Computed values

## SiMe4 adsorbed on fluorinated monoclinic HfO2(-111), with 18.3 F per nm², associative (non-dissociative) adsorption at 0.76 nm⁻²
r2SCAN+rVV10 results
remark: the surface is metastable, as it has a lower form; a bond of the surface opens
shortest bond length between an H atom of the adsorbate and an Hf atom of the surface: 2.69 angstrom
largest Si-C bond length change upon adsorption: 0.017 angstrom